LDA gives ordered CuBr₀.₅Cl₀.₅ (P4̄m2) a volume of 19.6 Å³/atom.